Simulation summary

According to ωB97M-V//ωB97X-D3(BJ), the gas-phase formation of CoCl(CO)3 and CH3CHCH2 from Co(CH2CHCH2)(CO)3 and HCl by protonolysis (remark: this method missed its lab check on transition metals' reaction enthalpies) has a reaction enthalpy at 298 K of -82.9 kJ/mol, a Gibbs energy of reaction at 100 °C and 1 bar of -109.9 kJ/mol, a Gibbs energy of reaction at 200 °C and 1 bar of -116.7 kJ/mol, a Gibbs energy of reaction at 300 °C and 1 bar of -123.3 kJ/mol and a Gibbs energy of reaction at 400 °C and 1 bar of -129.8 kJ/mol.

According to PBE0-D3(BJ)/SMD//B3LYP-D4, aqueous Si-N bond scission in Si(NHSiH3)2F-NHSiH3 (a cluster representing silicon nitride) by H3PO4 in the presence of H3O⁺ (3 additional explicit water molecules, 1 M preassociated etchant, associative pathway) (remark: this method missed its lab check) has a Gibbs energy of the reactant complex relative to the separated reactants (25 °C) of 7.4 kJ/mol, a Gibbs energy of the first transition state relative to the separated reactants (Si-O forms, 25 °C) of 22.0 kJ/mol, a Gibbs energy of the intermediate relative to the separated reactants (adduct, 25 °C) of -10.4 kJ/mol, a Gibbs energy of the second transition state relative to the separated reactants (Si-N breaks, 25 °C) of -0.3 kJ/mol and a Gibbs energy of the product complex relative to the separated reactants (25 °C) of -44.7 kJ/mol.

At the rev-vdW-DF2 level, the reaction NH2* + O* → NH* + OH* on Ni/Si-terminated NiSi(010) (axes b < a < c) (remark: not checked against measurements) shows a reaction energy (each species adsorbed separately) of 0.20 eV.

According to HSE06 ΔSCF on r²SCAN geometries, an O atom (of a hydroxyl; neighbours Zn at 1.97 Å (which has 4 O), Zn at 2.10 Å (5 O), In at 2.18 Å (6 O); H at 0.993 Å; 0.99 Å from the defect) at interstitial H (charge -1; as a hydroxyl; nearest metals Zn at 2.4 Å, Zn at 2.5 Å, Zn at 2.6 Å, In at 2.6 Å and Ga at 2.8 Å) in amorphous InGaZnO4 (remark: a learned potential made the glass; it may ionize in a larger cell; metals trap two of the electrons, and in HSE06 such forms are almost never as stable as charge +1; without the cell's charged background, about 0.2 eV higher per unit of positive charge) has a core-level O 1s binding-energy shift (relative to its element's mean in the defect-free film) of 1.44 eV.

At the HSE06 on r²SCAN geometries level, Cu interstitial at the 90° Shockley partial dislocation in cubic Si (silicon) (space group Fd-3m) (Burgers vector 1/6⟨112⟩, line along ⟨110⟩, glide plane (111), core structure: glide set, with the single-period reconstruction, one defect per 15.4 Å of line) (remark: the same calculation in r2SCAN missed its lab check; the clean core has a lower form, which was corrected for) shows a binding energy to the dislocation (positive if they attract, Fermi level 0.1 eV above the valence band) of 0.39 eV and a binding energy to the dislocation (positive if they attract, Fermi level 0.98 eV above the valence band) of 0.75 eV.

According to scalar-relativistic r²SCAN, a single gas-phase pair of neutral He and Te atoms (lowest of the calculated electronic states) has a highest occupied orbital energy (0.8 Å apart) of -6.69 eV, a highest occupied orbital energy (0.9 Å apart) of -6.50 eV, a highest occupied orbital energy (1 Å apart) of -6.36 eV, a highest occupied orbital energy (1.1 Å apart) of -6.24 eV, a highest occupied orbital energy (1.2 Å apart) of -6.14 eV and a highest occupied orbital energy (1.3 Å apart) of -6.04 eV.

At the DD-PBE0 on HSE06 geometries level, F on C's site in 3C-SiC (space group F-43m) (3C polytype, charge +2, spin 1/2, about C3v symmetry, nucleus: C with 4 Si at 1.87 to 1.89 Å, 4.53 Å from the atom with the most spin, mean of 6 alike) (remark: probably depends on the cell's size) shows an isotropic ¹³C hyperfine coupling a of 15.2 MHz, an axial ¹³C hyperfine coupling b (A∥ = a + 2b) of 0.16 MHz and a net spin on the atom (in its Voronoi cell) of 0.004 electrons.

According to scalar-relativistic CCSD(T), a single gas-phase pair of neutral Ge and Pb atoms (lowest-energy state found, zero impact parameter, as a function of c.m. collision energy) (remark: not checked against measurements; lacks spin-orbit coupling, which matters here) has a distance of closest approach (at 1 eV) of 1.956 Å, a distance of closest approach (at 3 eV) of 1.849 Å, a distance of closest approach (at 10 eV) of 1.656 Å, a distance of closest approach (at 30 eV) of 1.431 Å and a distance of closest approach (at 100 eV) of 1.167 Å.